LAK on r2SCAN geometries gives an O atom (bonded to 1 In and 3 Ga; 3.67 Å from the defect) at interstitial H (charge -1; as a hydroxyl; nearest metals Ga at 2.3 Å, In at 2.7 Å, In at 2.8 Å, In at 3.1 Å and Ga at 3.2 Å) in amorphous InGaZnO_x (In/Ga/Zn molar ratio 2/3/1) (remark: such values missed their lab check; a learned potential made the glass; it may ionize in a larger cell; metals trap two of the electrons, and in HSE06 such forms are almost never as stable as charge +1) a ¹⁷O quadrupolar coupling constant C_Q of 3.16 MHz.

HSE06 on r2SCAN geometries predicts that a Zn atom (bonded to 4 O; 2.74 Å from the defect) at two interstitial H from a split H2 (charge 0; as one H on metal and a hydroxyl; the metals nearest to either H are Zn at 1.7 Å, Zn at 1.8 Å, In at 2.7 Å, Zn at 2.7 Å and Zn at 2.7 Å) in amorphous In-Ga-Zn oxide (In:Ga:Zn = 5:1:6) (remark: such values missed their lab check; a learned potential made the glass) has a nuclear quadrupole coupling constant C_Q of ⁶⁷Zn of 22.6 MHz.

HSE06 predicts that the beryllium-hydrogen pair (Be_C–H_i) in C (Fd-3m) (ground-state configuration in each charge state) has a defect relaxation volume for q = 0 of 6.2 Å³, a lower bound over defect orientations of the formation energy change per unit tensile biaxial strain in the (001) plane, defect charge 0 of -336 meV/%, a largest (most positive or least negative) strain derivative of the formation energy among defect orientations, (001) biaxial tension, q = 0 of -282 meV/%, a lowest slope of formation energy vs. tensile strain among defect orientations, uniaxial stress along [110], charge 0 of -205 meV/% and a strain derivative of the defect formation energy for uniaxial stress along [110] (tensile strain positive), charge state 0, maximum over defect orientations of -87 meV/%.

RPBE on r2SCAN geometries gives calcium incorporated on the molybdenum sublattice in AlMo3 (Pm-3n) (remark: not checked against measurements) a Ca impurity formation energy, referenced to bulk Ca and bulk Mo of 3.38 eV.

LDA gives PbTiO3 perovskite ((110)-oriented film under 0% biaxial strain, space group P1) (remark: not checked against measurements) a calculated band gap of 1.56 eV.

r2SCAN with half a core hole gives an O atom (neighbours Ga at 1.81 Å (which has 4 O), Ga at 1.96 Å (5 O), Ga at 2.00 Å (5 O)) in amorphous oxide of Ga and Zn in the atomic ratio 5:1 (non-defective cell, melt-quench realization 6, spectrum broadened by 1 eV, photon energies calibrated using the experimental ZnO peak) (remark: not checked against measurements; a learned potential made the glass) an absolute height of the 1st of 2 peaks in the oxygen K-edge absorption spectrum of 1.43 Mb and an O K-edge XANES peak height (absolute cross section, 2nd of 2 peaks) of 0.92 Mb.

r2SCAN+rVV10 on r2SCAN geometries gives interstitial Ru in amorphous La2O3 (q = +3, EF = Eg/2 above the VBM, average of the lowest-energy sites of all cells) (remark: not checked against measurements; a learned potential made the glass; the glass settled further in some cells) a dissolution energy relative to bulk Ru of 0.73 eV.

LAK with a full core hole on r2SCAN geometries predicts that an O atom (neighbours Ga at 1.75 Å (which has 3 O), Ga at 1.81 Å (4 O); 2.66 Å from the defect) at an O vacancy (charge +2; the missing O was bonded to 3 Ga; nearest metals Ga at 2.4 Å, Ga at 2.5 Å, Ga at 2.7 Å, Ga at 3.1 Å and Ga at 3.7 Å) in amorphous Ga2O3 (1 eV broadening, energy scale calibrated to ZnO's measured peak) (remark: not checked against measurements; a learned potential made the glass; includes a lasting rearrangement of the glass) has an absolute height of the 1st of 3 peaks in the oxygen K-edge absorption spectrum of 0.49 Mb, an O K-edge XANES peak height (absolute cross section, 2nd of 3 peaks) of 0.63 Mb and an O K-edge XANES peak cross-section (peak 3 of 3) of 0.95 Mb.

RPBE on r2SCAN geometries predicts that the recoil ejection of MoS from the surface of clean Mo(100) + 7.6 S/nm² (outward-normal kick to the whole MoS group incl. shared ligands, 9 Mo-Mo, 3 Mo-S and 4 S-Mo bonds to the surface, Mo 1.25 Å below the highest atom, 0.79 nm² cell, 0 K) (remark: the same calculation in r2SCAN missed its lab check on differences between elements' cohesive energies) has a neutral MoS removal energy at frozen geometry of 8.35 eV.

DD-PBE0 on HSE06 geometries predicts that the arsenic-beryllium pair (As_N–Be_Ga) in alpha-GaN (charge 0, spin 1/2, about Cs symmetry, nucleus: N with 1 Be at 1.73 Å and 3 Ga at 1.95 to 1.97 Å, 2.99 Å from the atom with the most spin, mean of 2 alike) has a ¹⁴N isotropic hyperfine coupling constant of 11.3 MHz, a dipolar hyperfine coupling T of ¹⁴N (A∥ = A_iso + 2T) of 3.76 MHz, a ¹⁴N NQCC of -0.92 MHz and a site spin magnetisation (Voronoi-cell integration) of 0.073 electrons.

r²SCAN gives an interstitial O2 molecule in amorphous In-Ga-Zn oxide (In:Ga:Zn = 1:3:2) (at a site beside a void where it rests at charge 0 as a triplet O2 molecule, with O bonded to no metal, and O bonded to no metal) (remark: a learned potential made the glass; not checked against measurements, and a related check on crystals missed; one site in one model) an effective Hubbard correlation energy U of the defect of 0.32 eV.

HSE06 on r2SCAN geometries predicts that a Zn atom (bonded to 5 O; 3.76 Å from the defect) at an O vacancy holding one H (charge +1; as H on metal; the missing O was bonded to 1 In and 2 Ga; nearest metals Ga at 1.8 Å, Ga at 1.9 Å, In at 2.4 Å, Ga at 3.2 Å and Ga at 3.5 Å) in amorphous InGaZnO_x (In/Ga/Zn molar ratio 1/4/1) (remark: such values missed their lab check; a learned potential made the glass) has a nuclear quadrupole coupling constant C_Q of ⁶⁷Zn of 16.3 MHz.

r2SCAN with HSE06 band edges gives platinum incorporated on the indium sublattice in Al3InAs4 (P-43m) (alloy with ordered site occupancies, growth conditions best suited to forming the defect, μ_Pt − μ_Pt(elemental) = -1.24 eV, μ_In − μ_In(elemental) = -0.51 eV) (remark: the defect may not keep this charge in a larger cell; not checked against measurements) a formation energy in the +3 charge state with the Fermi level at the valence band maximum of 2.60 eV.

HSE06 ΔSCF on r2SCAN+rVV10 geometries gives an N atom (bonded to 2 C and Si, and to Hf of the surface) of intact adsorbed SiH3(NMe2) on OH-terminated amorphous HfO2 (6.7 OH nm⁻²) (adsorbed at a surface density of 0.84 × 10¹⁴ per cm²) (remark: not checked against measurements; one small patch, and a learned potential made the glass) a core-level N 1s binding-energy shift (relative to N bonded to 2 C and Si in gaseous SiH3(NMe2)) of -0.41 eV.

r2SCAN-D4//ωB97X-D3(BJ) gives the metathesis reaction WH(O)2Cl + BH3 → WH2(O)2 + BH2Cl in the gas phase (remark: not checked against measurements) an enthalpy of reaction at 298 K of 56.9 kJ mol⁻¹.

harmonic transition-state theory on r2SCAN+rVV10//rev-vdW-DF2 gives Si2H6* + I* -> SiH3SiH2* + HI* on Mo/Si-terminated tetragonal MoSi2 (110) (remark: the same calculation in rev-vdW-DF2 missed its lab check on barriers; an adsorbate has partly split) a log10 of the forward reaction rate per site in s⁻¹ at unit coverages and 200 °C of 0.7, a log10 of the forward reaction rate per site in s⁻¹ at unit coverages and 300 °C of 2.9, a log10 of the forward reaction rate per site in s⁻¹ at unit coverages and 400 °C of 4.4 and a log10 of the site-normalized backward rate constant in s⁻¹ at unit coverages, 300 °C of 9.9.

optB88-vdW//rev-vdW-DF2 predicts that the reaction W(C6H6)2* → W(C6H6)* + C6H6* on W(110) (remark: this method puts whole depositions too far uphill; an adsorbate's ring lies on the surface, and has nearly left its metal) has a ΔE_rxn (species adsorbed separately) of -4.17 eV.

G0W0@ωB97X-D3(BJ)//ωB97X-D3(BJ) predicts that gaseous C3H8 (name: propane) (remark: not checked against measurements) has a BE of occupied level 8 (levels counted from the highest, degeneracies grouped) of 22.4 eV and a BE of occupied level 9 (levels counted from the highest, degeneracies grouped) of 25.1 eV.

PBEsol ΔSCF on r2SCAN geometries predicts that the aluminum-yttrium pair (Al_Zr–Y_Zr) in ZrHfO4 (Pc) (polar orthorhombic phase, Hf and Zr in alternate (001) planes, charge 0, atom: Al with 6 O at 1.84 to 2.17 Å, part of the defect) (remark: such values missed their lab check, which had only other elements) has a ΔEB(Al 2p) relative to Al_Hf (q = -1) of 0.26 eV.

LAK on r2SCAN geometries predicts that an In atom (neighbours O at 2.02, 2.11, 2.11 and 2.19 Å; nearest metal Ga at 3.12 Å; 1.82 Å from the defect) at an O vacancy with one H 4.1 Å away (charge 0; as H on metal; the missing O was bonded to 2 In and 1 Zn; the metals nearest to the vacant site are In at 1.8 Å, In at 1.9 Å, Zn at 2.2 Å, Zn at 2.5 Å and In at 3.5 Å) in amorphous InGaZnO4 with a low mass density of 5.24 g cm⁻³ (remark: not checked against measurements; a learned potential made the glass; the isotropic part lacks core polarization; this form is never the stable one in HSE06) has a ¹¹⁵In isotropic hyperfine coupling constant of 524 MHz, a ¹¹⁵In A-tensor principal value (smallest by absolute value) of 475 MHz, a principal hyperfine parameter Aii of ¹¹⁵In (second largest in magnitude) of 481 MHz and a ¹¹⁵In A-tensor principal value (largest by absolute value) of 615 MHz.

r²SCAN gives interstitial Al at the C core of the basal 30° Shockley partial in SiC (P63mc) (4H polytype, Burgers vector 1/3⟨1-100⟩, line along ⟨11-20⟩, glide plane (0001), core structure: glide set, with its core atoms paired along the line, one defect per 12.3 Å of line) (remark: this method missed its lab check in Si) a segregation energy to the dislocation with EF at VBM + 0.44 eV, sign chosen so that positive means attraction of 3.01 eV and a segregation energy to the dislocation with EF at VBM + 1.85 eV, sign chosen so that positive means attraction of 6.31 eV.

HSE06 predicts that wurtzite Zn0.67Mg0.33O with Se on 4.17% of the anion sites (stress-free, one quasi-random Zn32Mg16O46Se2 cell, single domain) (remark: not checked against measurements) has a stiffness coefficient C11 of 199 GPa, a stiffness coefficient C12 of 108 GPa, a stiffness coefficient C13 of 95 GPa, a stiffness coefficient C33 of 188 GPa and a stiffness coefficient C44 of 46 GPa.

HSE06 gives the sulfur-zinc pair (S_N–Zn_Al) in 2H-AlN (charge +1, spin 1/2, about Cs symmetry, nucleus: S with 3 Al at 2.19 to 2.27 Å and 1 Zn at 2.23 Å, part of the defect, 3.22 Å from the atom with the most spin) (remark: the isotropic part lacks core polarization) a smallest-magnitude principal value of the ³³S hyperfine tensor of -2.45 MHz, a sulfur-33 hyperfine interaction principal value of second-largest magnitude of -2.55 MHz and a largest-magnitude principal value of the ³³S hyperfine tensor of 14.2 MHz.

r2SCAN molecular dynamics gives one impact of a neutral 25 eV F atom on Si(100)-(2×1):Br with one Br per dimer Si atom (normal incidence, impact parameter 0.93 Å to Br (2.1 Å above the top) and 0.70 Å to Si (at the top), slab at 0 K, at the instant of peak force on the projectile) (remark: one trajectory, not a mean) a force acting on the projectile of 71.0 eV/Å, a projectile–nearest Si distance of 1.12 Å, a projectile depth below the topmost host atom (negative if above) of -0.61 Å and a kinetic energy (KE) of the impinging particle of 4.14 eV.

r2SCAN+rVV10 gives a single W adatom on Cu(111) with Ti in a quarter of its top layer (remark: the added element's arrangement is assumed) a minimum adatom–Ti distance at the TS of the lowest-barrier hop of 2.19 Å, a vertical distance above the clean surface's outermost atom at the saddle of the minimum-barrier hop of 1.58 Å, a Bader charge at the transition state of the lowest-barrier hop of -0.16 e and an abs(ms) of the adatom from Hirshfeld partitioning, saddle point of the lowest-barrier hop of 0.34 μB.

r²SCAN gives Al2Pt (Fm-3m) (remark: not checked against measurements) a bulk ballistic G/A along [011] (T = 300 K) of 0.890 ×10¹⁵ S/m².

HISS + one-dimensional multiphonon theory with HSE06 coupling predicts that silicon incorporated on the aluminum sublattice in alpha-Al2O3 (total magnetic moment 1 μB for q = 0 and 0 μB for q = -1, metastable configuration at q = 0) (remark: it has rearranged away from the named sites; one charge is never the lowest (negative U); such values missed their lab check badly, and real capture can be far faster) has an electron trapping cross-section at room temperature, direct multiphonon mechanism, trap charge 0 before capture of 3.5e-14 cm².

PBEsol ΔSCF on HSE06 geometries gives a Hf atom (bonded to 7 O at 2.02 to 2.33 Å; 2.1 Å into the amorphous HfO2 from the SiO2/HfO2 interface nearest the channel's lower face) in a stack of La-doped HfO2/SiO2 on Si(001) (remark: atoms' shifts narrowly missed their lab check; one small model of the interface; a final state kept from drawing electrons into an empty level; the frozen core made Hf's shifts 21% too large in test molecules) a Hf 4f chemical shift from the average binding energy in the bulk-like region of the amorphous HfO2 of -0.18 eV, an initial-state contribution to the Hf 4f core-level shift relative to the mean line inside the amorphous HfO2 of -0.18 eV and a final-state (relaxation) component of the Hf 4f chemical shift referenced to the mean peak position inside the amorphous HfO2 of 0.00 eV.

RPBE//r2SCAN+rVV10 gives the reaction SiH3CH3(g) → SiH2CH3* + H* (dissociative adsorption; SiH2CH3 goes to the Ge atom and H to the Si atom) at the two atoms of one dimer (bare Si and bare Ge) on clean Si0.5Ge0.5(001)-(2×1) surface, pseudomorphically strained to Si (−2.0% strain) (cell cross-section 2.36 nm² parallel to the surface) (remark: r2SCAN+rVV10 missed its lab check on barriers; one random arrangement of the alloy) a barrier height referenced to the adsorbed state of 0.33 eV, a saddle-point energy relative to the separated reactants of 0.43 eV, a ΔE‡_rev of 1.56 eV and an overall reaction barrier, maximum energy rise from any state to a subsequent state of 0.43 eV.

r2SCAN with semicore states predicts that a Zn atom (bonded to 4 O at 1.93 to 2.27 Å) in amorphous InGaZnO_x (In/Ga/Zn molar ratio 2/1/3) (pristine, quenched model 6) (remark: such values missed their lab check; a learned potential made the glass) has a nuclear quadrupole coupling constant C_Q of ⁶⁷Zn of 27.7 MHz.

PBEsol on rescaled r2SCAN geometries gives the O-P pair (interstitial O and P on Ru's site) in Ru (P63/mmc) (96-site supercell) (remark: not checked against measurements) a binding energy Eb in the most energetically favorable arrangement identified (positive values indicate attraction) of 1.402 eV.

LAK with a full core hole on r2SCAN geometries predicts that an O atom (neighbours Zn at 1.90 Å (which has 4 O), Zn at 2.01 Å (4 O), Zn at 2.03 Å (4 O), In at 2.29 Å (5 O); 3.36 Å from the defect) at an O vacancy (charge +2; the missing O was bonded to 2 In and 2 Zn; nearest metals In at 2.1 Å, Zn at 2.4 Å, In at 2.6 Å, Zn at 2.8 Å and Zn at 2.8 Å) in amorphous InGaZnO_x (In/Ga/Zn molar ratio 5/1/3) (smeared by 1 eV, energy axis anchored to the peak position measured for ZnO) (remark: not checked against measurements; a learned potential made the glass; includes a lasting rearrangement of the glass) has an absolute height of the 1st of 3 peaks in the oxygen K-edge absorption spectrum of 1.09 Mb, an O K-edge XANES peak height (absolute cross section, 2nd of 3 peaks) of 0.86 Mb and an O K-edge XANES peak cross-section (peak 3 of 3) of 0.39 Mb.